First-principles data

Calculations on Rb2PtClF3 (space group Amm2) with r²SCAN shifted to the HSE06 gap yield a long-wavelength refractive index of 1.62, a clamped-ion dielectric permittivity ε(∞) of 2.64, an optical constant n at 589 nm of 1.65, an optical anisotropy Δn in the long-wavelength limit of 0.075, a birefringence value (Δn) at λ = 589 nm of 0.082 and a Vd of 41.

Calculations on RbKPdCl₄ (space group Pmmm, orthorhombic) with r²SCAN+rVV10 shifted to the HSE06 gap yield a long-wavelength refractive index of 1.71, a clamped-ion dielectric permittivity ε(∞) of 2.94, an optical constant n at 589 nm of 1.75, an optical anisotropy Δn in the long-wavelength limit of 0.194, a birefringence value (Δn) at λ = 589 nm of 0.224 and a Vd of 26.

Calculations on Cs₃CoCl₇ (space group P2₁/c, monoclinic) with r²SCAN+U+rVV10 shifted to the HSE06 gap yield a long-wavelength refractive index of 2.15, a clamped-ion dielectric permittivity ε(∞) of 4.62, an optical constant n at 589 nm of 2.66, an optical anisotropy Δn in the long-wavelength limit of 0.158, a birefringence value (Δn) at λ = 589 nm of 1.430 and a direct absorption edge (α = 1 μm⁻¹) of 1.30 eV.

Calculations on FrAgPaS₃ (space group Cmcm, orthorhombic) with r²SCAN+rVV10 shifted to the HSE06 gap yield a long-wavelength refractive index of 2.19, a clamped-ion dielectric permittivity ε(∞) of 4.82, an optical constant n at 589 nm of 2.28, an optical anisotropy Δn in the long-wavelength limit of 0.160, a birefringence value (Δn) at λ = 589 nm of 0.202 and a direct absorption edge (α = 1 μm⁻¹) of 2.66 eV.

With r²SCAN+rVV10 shifted to the HSE06 gap, we obtain for K₂SiS₄ (space group C2/m, monoclinic) a long-wavelength refractive index of 2.00, a clamped-ion dielectric permittivity ε(∞) of 4.00, an optical constant n at 589 nm of 2.07, an optical anisotropy Δn in the long-wavelength limit of 0.282, a birefringence value (Δn) at λ = 589 nm of 0.332 and a Vd of 19.

With r²SCAN shifted to the HSE06 gap, we obtain for BaPrTcN₄ (space group P2₁/m, monoclinic) a long-wavelength refractive index of 2.47, a clamped-ion dielectric permittivity ε(∞) of 6.10, an optical constant n at 589 nm of 2.63, an optical anisotropy Δn in the long-wavelength limit of 0.123, a birefringence value (Δn) at λ = 589 nm of 0.139 and a direct absorption edge (α = 1 μm⁻¹) of 2.97 eV.

Calculations on Ca2MgSb2 (space group Cmc21) with r²SCAN+rVV10 shifted to the HSE06 gap yield a long-wavelength refractive index of 3.05, a clamped-ion dielectric permittivity ε(∞) of 9.28, an optical constant n at 589 nm of 3.72, an optical anisotropy Δn in the long-wavelength limit of 0.083, a birefringence value (Δn) at λ = 589 nm of 0.218 and a direct absorption edge (α = 1 μm⁻¹) of 1.75 eV.

Calculations on CsGaS₃ (space group P2₁/c, monoclinic) with r²SCAN+rVV10 shifted to the HSE06 gap yield a long-wavelength refractive index of 2.04, a clamped-ion dielectric permittivity ε(∞) of 4.17, an optical constant n at 589 nm of 2.11, an optical anisotropy Δn in the long-wavelength limit of 0.172, a birefringence value (Δn) at λ = 589 nm of 0.191 and a Vd of 23.

With r²SCAN shifted to the HSE06 gap, we obtain for Li₄TlSbO₆ (space group C2/m, monoclinic) a long-wavelength refractive index of 1.96, a clamped-ion dielectric permittivity ε(∞) of 3.83, an optical constant n at 589 nm of 2.01, an optical anisotropy Δn in the long-wavelength limit of 0.077, a birefringence value (Δn) at λ = 589 nm of 0.081 and a Vd of 23.

When Cs2PtF6 (P-3m1) is measured, the refractive index is 1.573 (single crystal, middle principal value). With r²SCAN shifted to the HSE06 gap, we obtain for Cs₂PtF₆ (space group P3̄m1, trigonal) a long-wavelength refractive index of 1.60, a clamped-ion dielectric permittivity ε(∞) of 2.57, an optical constant n at 589 nm of 1.62, an optical anisotropy Δn in the long-wavelength limit of 0.022, a birefringence value (Δn) at λ = 589 nm of 0.023 and a Vd of 57.

Calculations on Sn2WF8 (space group C2/m) with r²SCAN+U+rVV10 shifted to the HSE06 gap yield a long-wavelength refractive index of 1.78, a clamped-ion dielectric permittivity ε(∞) of 3.16, an optical constant n at 589 nm of 1.85, an optical anisotropy Δn in the long-wavelength limit of 0.091, a birefringence value (Δn) at λ = 589 nm of 0.149 and a direct absorption edge (α = 1 μm⁻¹) of 3.15 eV.

Calculations on K₄Y₃ScSe₈ (space group R3̄m, rhombohedral) with r²SCAN+rVV10 shifted to the HSE06 gap yield a long-wavelength refractive index of 2.30, a clamped-ion dielectric permittivity ε(∞) of 5.28, an optical constant n at 589 nm of 2.46, an optical anisotropy Δn in the long-wavelength limit of 0.129, a birefringence value (Δn) at λ = 589 nm of 0.184 and a direct absorption edge (α = 1 μm⁻¹) of 3.11 eV.